compound, space group, theory, remark, result, observed
wolframite-type scandium orthotantalate, -, hybrid DFT (HSE06), -, calculated min. direct gap 5.83 eV, -
W2Si2SeS7, Pc, HSE06+D3, -, calculated min. direct gap 2.43 eV; calculated energy gap including spin-orbit interaction 2.10 eV; crystal density 4.51 g cm⁻³; energy relative to the most stable decomposition products 51 meV atom⁻¹, -
cadmium germanium nitride, I-42d, HSE06+D3, -, calculated min. direct gap 2.18 eV; calculated energy gap including spin-orbit interaction 2.18 eV; crystal density 6.97 g cm⁻³; energy relative to the most stable decomposition products 43 meV atom⁻¹, -
In32Sn8GeS31, P1, HSEsol, -, calculated min. direct gap 1.28 eV; crystal density 5.02 g cm⁻³, -
aluminum(II) oxide, P63/mmc, hybrid DFT (HSE06), -, calculated min. direct gap 1.98 eV, -
Ra2PO2N2H, P212121, hybrid DFT (HSE06), -, calculated min. direct gap 4.12 eV, -
CaMgSnTe3, P3m1, hybrid DFT (HSE06), -, calculated min. direct gap 1.54 eV; calculated energy gap including spin-orbit interaction 1.07 eV, -
antimony(III) selenide, C2/m, HSE06+D3, -, calculated min. direct gap 0.85 eV; calculated energy gap including spin-orbit interaction 0.62 eV; crystal density 6.18 g cm⁻³; energy relative to the most stable decomposition products 22 meV atom⁻¹, "Sb2Se3 (Pnma): band gap = 1.2 eV (300 K); Sb2Se3 (orthorhombic, Pnma): smallest direct gap = 1.17 eV (298 K), density = 5.84 g/cm³"
CdIn2S4, Fd-3m, hybrid DFT (HSE06), -, calculated min. direct gap 2.43 eV; calculated energy gap including spin-orbit interaction 2.29 eV, "smallest direct gap = 2.62 eV (300 K, absorption), band gap = 2.3 eV (spinel)"
Be3AlPON4, P21, hybrid DFT (HSE06), -, calculated min. direct gap 7.22 eV, -
Li4Cu2Zn7Al4Se16, I-42m, hybrid DFT (HSE06), -, calculated min. direct gap 2.29 eV, -
CsCuSiS3, C2/m, DFT (PBEsol), -, calculated min. direct gap 1.98 eV, -
BaLaH2OF, P4/nmm, hybrid DFT (HSE06), -, calculated min. direct gap 3.81 eV; calculated energy gap including spin-orbit interaction 3.45 eV, -
Pb4TiO6, Cc, hybrid DFT (HSE06), -, calculated min. direct gap 3.37 eV; calculated energy gap including spin-orbit interaction 3.06 eV, -
LaAsS, Pnma, hybrid DFT (HSE06), -, calculated min. direct gap 0.62 eV; calculated energy gap including spin-orbit interaction 0.57 eV, -
Sr2Cu2CoO2S2, I4/mmm, hybrid DFT (HSE06), -, calculated min. direct gap 2.63 eV, -
Cs8PdI6, P4/mmm, hybrid DFT (HSE06), -, calculated min. direct gap 1.39 eV; calculated energy gap including spin-orbit interaction 1.17 eV, -
zinc iron oxide, R-3, hybrid DFT (HSE06), -, calculated min. direct gap 4.49 eV; crystal density 4.19 g cm⁻³; energy relative to the most stable decomposition products 1 meV atom⁻¹, "ZnFe2O4 (spinel, Fd-3m): smallest direct gap = 2.33 eV (ceramic, optical, partially inverted spinel, diffuse reflectance), density = 5.35 g/cm³"
dysprosium(III) iodate, P21/c, DFT (r2SCAN), 4f levels left out, calculated min. direct gap 4.10 eV, -
LiCuMgSnS4, I-4, hybrid DFT (HSE06), -, calculated min. direct gap 2.48 eV; crystal density 3.29 g cm⁻³; energy relative to the most stable decomposition products 2 meV atom⁻¹, -
La4O4(O2)3, C2/m, DFT (r2SCAN), -, calculated min. direct gap 0.97 eV, -
NdHoSiO4Te, Pbcm, hybrid DFT (HSE06), 4f levels left out, calculated min. direct gap 2.77 eV; calculated energy gap including spin-orbit interaction 2.70 eV, -
TaO2I, Cmcm, hybrid DFT (HSE06), -, calculated min. direct gap 1.88 eV; calculated energy gap including spin-orbit interaction 1.51 eV, -
SrB2S4, P21/c, hybrid DFT (HSE06), -, calculated min. direct gap 3.82 eV; calculated energy gap including spin-orbit interaction 3.82 eV, -
CuAlTeS, Cc, hybrid DFT (HSE06), -, calculated min. direct gap 2.51 eV; crystal density 4.56 g cm⁻³; energy relative to the most stable decomposition products 43 meV atom⁻¹, -
TlAgZn7Be7S16, P1, r²SCANh, -, calculated min. direct gap 1.83 eV; calculated energy gap including spin-orbit interaction 1.84 eV; crystal density 3.94 g cm⁻³; energy relative to the most stable decomposition products 50 meV atom⁻¹, -
AgGaOS, P21/c, hybrid DFT (HSE06), -, calculated min. direct gap 2.07 eV, -
SrCaAlSbO6, Pc, DFT (r2SCAN), -, calculated min. direct gap 3.69 eV, -
CuZr2N3, R-3m, hybrid DFT (HSE06), -, calculated min. direct gap 2.59 eV; calculated energy gap including spin-orbit interaction 2.38 eV; crystal density 6.06 g cm⁻³; energy relative to the most stable decomposition products 20 meV atom⁻¹, -
lithium fluoride, P63/mmc, hybrid DFT (HSE06), -, calculated min. direct gap 11.51 eV, LiF (Fm-3m): band gap = 13.6 eV (direct)
ordered Mg0.25Hg0.75Te, P-43m, hybrid DFT (HSE06), -, calculated min. direct gap 0.77 eV, -
CaAg2SnO4, C2/c, hybrid DFT (HSE06), -, calculated min. direct gap 2.46 eV, -